PBE+D3(BJ) predicts that ordered RuCl₀.₅Br₂.₅ (space group Amm2, orthorhombic) (uniaxial [100] strain of -0.5%) has an a-axis length of 5.765 angstrom, a cell length b of 11.10 angstrom, a unit cell dimension c of 6.328 angstrom, a density of 5.222 g/cc, an average nearest-neighbor distance of 2.448 angstrom and a shortest center-to-vertex distance in the Br coordination polyhedron of 2.486 angstrom.
vdW-DF predicts that IrCoNiSi₆ (space group P3m1, trigonal) has a DOS within ~0.2 eV of EF of 0.236 states/eV per atom.
In experiments on Te (P3121), the bulk modulus is 23 GPa (measurement temperature between 1 and 300 K). LDA predicts that trigonal Te (space group P3121) has a bulk modulus B0 of 42 GPa.
PBE+D3(BJ) predicts that ordered ReS₁.₅Se₀.₅ (space group P3m1, trigonal) has a volume of 17 Å³ per atom.